{"formula": "the reaction tmm* → CH2C(CH)CH2* + H* on Al/Ru-terminated RuAl(110)", "case": "tmm: trimethylenemethane", "xc": "harmonic transition-state theory on RPBE//rev-vdW-DF2", "log10 of the forward rate constant in s⁻¹ (200 °C)": 7.9, "log10 of the forward rate constant in s⁻¹ (300 °C)": 8.8, "log10 of the forward rate constant in s⁻¹ (400 °C)": 9.4, "log10 of the backward rate constant in s⁻¹ (300 °C, per site at unit coverages)": 8.5}
{"formula": "reaction Ti(N(CH3)2)2Cl2* → Ti(N(CH3)2)2Cl* + Cl* on Al-terminated γ-TiAl(110) precovered with 3.7 CH3CH(CH2)CH3 per nm²", "case": "in-plane cell area 1.37 nm²", "xc": "harmonic transition-state theory on RPBE//rev-vdW-DF2", "remark": "the surface itself rearranges; may include the slab's own magnetism; the layer rearranges into a higher form than its reference, and a lower one may exist; may include a further rebuilding of the surface; getting through the layer probably has a higher barrier; may be too fast, as any rise to the separated fragments isn't counted; the reactant is unbound in this method, so this means little", "log10 of the forward rate constant in s⁻¹ (200 °C)": -39.0, "log10 of the forward rate constant in s⁻¹ (300 °C)": -30.8, "log10 of the forward rate constant in s⁻¹ (400 °C)": -25.0}
{"formula": "Langmuir–Hinshelwood step Me-amd* + O* → CH3NC(CH3)NCH2* + OH* on Cu(111)", "case": "Me-amd: N,N'-dimethylacetamidinate", "xc": "harmonic transition-state theory on r2SCAN+rVV10//rev-vdW-DF2", "remark": "the same calculation in rev-vdW-DF2 missed its lab check on barriers", "log10 of the forward rate constant in s⁻¹ (200 °C, per site at unit coverages)": 3.3, "log10 of the forward rate constant in s⁻¹ (300 °C, per site at unit coverages)": 4.9, "log10 of the forward rate constant in s⁻¹ (400 °C, per site at unit coverages)": 6.0, "log10 of the backward rate constant in s⁻¹ (300 °C, per site at unit coverages)": 4.2}
{"formula": "the reaction Ni(CH2CHCH2)(Cp)* → Ni(Cp)* + CH2CHCH2* on Ni-terminated δ-Ni2Si(100) (axes b < a < c) precovered with 22.9 Ni per nm²", "case": "1.05 nm² cell", "xc": "harmonic transition-state theory on r2SCAN+rVV10//rev-vdW-DF2", "remark": "the same calculation in rev-vdW-DF2 missed its lab check on clean surfaces' barriers; may include the slab's own magnetism; an adsorbate's ring lies on the surface, and has nearly left its metal; an adsorbed state may be short-lived; the barrier may be too high, as the path starts above the reactants' lowest state; the program warned about an electronic state; no saddle was found on the path; may be too fast, as any rise to the separated fragments isn't counted", "log10 of the forward rate constant in s⁻¹ (200 °C)": 8.9, "log10 of the forward rate constant in s⁻¹ (300 °C)": 9.8, "log10 of the forward rate constant in s⁻¹ (400 °C)": 10.4}
{"formula": "CF3C(O)CC(CF)O* dissociation into CF3C(O)CCO* and CF* on Rh(100)", "xc": "harmonic transition-state theory on RPBE//rev-vdW-DF2", "log10 of the forward rate constant in s⁻¹ (200 °C)": 5.0, "log10 of the forward rate constant in s⁻¹ (300 °C)": 6.5, "log10 of the forward rate constant in s⁻¹ (400 °C)": 7.7, "log10 of the backward rate constant in s⁻¹ (300 °C, per site at unit coverages)": 1.1}
{"formula": "reaction Al(dmap)Cl* → Al(dmap)* + Cl* on Al/Cu-terminated η2-CuAl(001) (axes b < c < a)", "case": "dmap: 1-dimethylamino-2-propoxide", "xc": "harmonic transition-state theory on rev-vdW-DF2", "remark": "this method missed its lab check on barriers; the saddle has no imaginary mode on a rigid slab", "log10 of the forward rate constant in s⁻¹ (200 °C)": 7.8, "log10 of the forward rate constant in s⁻¹ (300 °C)": 8.6, "log10 of the forward rate constant in s⁻¹ (400 °C)": 9.1, "log10 of the backward rate constant in s⁻¹ (300 °C, per site at unit coverages)": 9.5}
{"formula": "the reaction cyclo[C(CH)CCCHCH(O)]* + O* → cyclo[C(CH)CCCCH(O)]* + OH* on Ir(100)", "xc": "harmonic transition-state theory on RPBE//rev-vdW-DF2", "log10 of the forward rate constant in s⁻¹ (200 °C, per site at unit coverages)": -2.9, "log10 of the forward rate constant in s⁻¹ (300 °C, per site at unit coverages)": -0.2, "log10 of the forward rate constant in s⁻¹ (400 °C, per site at unit coverages)": 1.7, "log10 of the backward rate constant in s⁻¹ (300 °C, per site at unit coverages)": 3.5}
{"formula": "surface reaction MoF6_ads → MoF5_ads + F_ads on Mo(321) with 5.4 × 10¹⁴ cm⁻² of preadsorbed Si", "case": "in-plane cell area 1.11 nm²", "xc": "harmonic transition-state theory on RPBE//rev-vdW-DF2", "remark": "may be too fast, as any rise to the separated fragments isn't counted; further bonds break past the saddle", "log10 of the forward rate constant in s⁻¹ (200 °C)": 6.9, "log10 of the forward rate constant in s⁻¹ (300 °C)": 7.9, "log10 of the forward rate constant in s⁻¹ (400 °C)": 8.6, "log10 of the reaction probability per collision from the gas (300 °C)": 0.0}